Compound	Case	Method	Remark	Result
a-HfO2 with 6.7 F/nm²	reaction [C6H6N]H* + Ru(EtCp)2 → [C6H6N]Ru(EtCp)* + EtCpH (Ru(EtCp)2 = bis(ethylcyclopentadienyl)ruthenium) at a full inhibitor layer of aniline (bound by aniline → aniline*; 3.3 per nm²), 1.19 nm² cell	r2SCAN+rVV10	a spectator ligand has slipped on or left its metal; one patch of a glass that a learned potential made; the slab has a lower form	transition-state Bader charge of the reacting N atom -1.14 e; transition-state Bader charge of the reacting H atom 0.10 e; transition-state Bader charge of the reacting Ru atom 0.75 e; transition-state Bader charge of the reacting C atom -0.08 e
NH-covered TiN(111) with one group on every site that the next nitrogen layer would occupy	reaction Ru(dmbd)(CO)3 → Ru(dmbd)(CO)2* + CO (Ru(dmbd)(CO)3 = tricarbonyl(2,3-dimethylbutadiene)ruthenium), 0.93 nm² cell	r2SCAN+rVV10	the saddle may be that of another motion	transition-state Bader charge of the reacting N atom -1.46 e; transition-state Bader charge of the reacting H atom 0.38 e; transition-state Bader charge of the reacting Ru atom 0.71 e; transition-state Bader charge of the reacting C atom 1.16 e
amorphous Si3N4 with 4.3 NH2 and 4.3 NH per nm², carrying the product of N-H* + CoCp2 → N-Co(C5H5)* + CpH	reaction Co(C5H5)* + H2 → CoH(C5H5)* + H* (with that H on an atom that held the fragment), 1.16 nm² cell	r2SCAN+rVV10	one patch of a glass that a learned potential made; the precursor's own reaction is doubtful; the reference surface relaxed to a lower form; the slab has a lower form	transition-state Bader charge of the reacting N atom -1.67 e; transition-state Bader charge of the reacting Co atom 0.81 e
bare c-TaN(100) (distorted)	reaction Ru(chd)(CO)3 → RuC9H8O3* (in which its C bonds to the surface's N; Ru(chd)(CO)3 = tricarbonyl(1,3-cyclohexadiene)ruthenium), 1.54 nm² cell	r2SCAN+rVV10	a structure isn't fully relaxed; the ideal slab's distortion is peculiar to this cell	transition-state Bader charge of the reacting N atom -1.35 e
Cu (111), bare	reaction [C6H5N]H* + HfCp(OMe)3 → [C6H5N]Hf(C5H5)(OMe)2* + MeOH (HfCp(OMe)3 = (cyclopentadienyl)trimethoxohafnium) at a full inhibitor layer of aniline (bound by aniline → C6H6N* + ½ H2; 5.4 per nm²), less one molecule per cell,, 1.48 nm² cell	r2SCAN+rVV10	-	transition-state Bader charge of the reacting N atom -1.44 e; transition-state Bader charge of the reacting H atom 0.56 e; transition-state Bader charge of the reacting Hf atom 2.54 e; transition-state Bader charge of the reacting O atom -1.23 e
NH2-functionalized α-cristobalite SiO2(101) (4.9 groups nm⁻²)	reaction N-H* + Hf(MeCp)2Me(OMe) → N-Hf(MeCp)2(OMe)* + CH4 (Hf(MeCp)2Me(OMe) = methoxo(methyl)bis(methylcyclopentadienyl)hafnium), 1.63 nm² cell	r2SCAN+rVV10	the slab has a lower form; the surface is metastable, as it has a lower form	transition-state Bader charge of the reacting N atom -1.70 e; transition-state Bader charge of the reacting H atom 0.40 e; transition-state Bader charge of the reacting Hf atom 2.33 e; transition-state Bader charge of the reacting C atom -0.41 e
bare Ru(0001)	reaction [C6H5N]H* + NiCp2 → [C6H5N]Ni(C5H5)* + CpH (NiCp2 = bis(cyclopentadienyl)nickel) at a full inhibitor layer of aniline (bound by aniline → C6H6N* + ½ H2; 1.9 per nm²), less one molecule per cell,, 1.57 nm² cell	r2SCAN+rVV10	a spectator ligand has slipped on or left its metal	transition-state Bader charge of the reacting N atom -1.11 e; transition-state Bader charge of the reacting H atom 0.30 e; transition-state Bader charge of the reacting Ni atom 0.58 e; transition-state Bader charge of the reacting C atom -0.14 e
amorphous Si2N2O surface model with NH2, OH and NH groups at respective areal densities of 1.7, 3.4 and 3.4 nm⁻²	reaction N-H* + Ru(PhEt)(Et-chd) → N-Ru(PhEt)(Et-chd·H)* (Ru(PhEt)(Et-chd) = (1-ethyl-1,4-cyclohexadiene)(ethylbenzene)ruthenium), 1.18 nm² cell	r2SCAN+rVV10	one patch of a glass that a learned potential made; the slab has a lower form	transition-state Bader charge of the reacting N atom -2.26 e; transition-state Bader charge of the reacting H atom 0.07 e; transition-state Bader charge of the reacting Ru atom 0.81 e; transition-state Bader charge of the reacting C atom -0.06 e
bare Co(0001)	reaction [C6H5N]H* + CoCp(CO)2 → [C6H5N]Co(CO)2* + CpH (CoCp(CO)2 = dicarbonyl(cyclopentadienyl)cobalt) at a full inhibitor layer of aniline (bound by aniline → C6H6N* + ½ H2; 2.0 per nm²), less one molecule per cell,, 1.47 nm² cell	r2SCAN+rVV10	other bonds change too	transition-state Bader charge of the reacting N atom -1.19 e; transition-state Bader charge of the reacting H atom 0.31 e; transition-state Bader charge of the reacting Co atom 0.58 e; transition-state Bader charge of the reacting C atom -0.16 e
Mo (110), bare	reaction C4H10N* + H2 → BuNH2 + H* at a full inhibitor layer of butylamine (bound by BuNH2 → C4H10N* + ½ H2; 5.9 per nm²), 1.54 nm² cell	r2SCAN+rVV10	-	transition-state Bader charge of the reacting N atom -1.16 e